With r2SCAN on r2SCAN+rVV10 geometries, we obtain for a Pca2_1 Hf0.5Zr0.5O2 (011) slab in vacuum (8 cation layers) (polar along c, Hf and Zr ordered in alternate layers, positive face carrying 1 extra NH2⁻ and negative face 1 extra H⁺ per 37 Å²) (remark: not checked against measurements; sensitive to the arrangement of H) a vacuum level on the side the polarization points toward minus that on the opposite side of 0.94 eV.
Calculations on a Pca2_1 HfO2 (011) slab in vacuum (8 cation layers) (polar c direction, ε∥ = -1.5% (biaxial), each 36 Å² cell carrying 1 extra OH⁻ on its positive surface and 1 extra H⁺ on its negative surface) with r2SCAN+rVV10 (remark: not checked against measurements; sensitive to the arrangement of H) yield a vacuum level on the side the polarization points toward minus that on the opposite side of 0.95 eV.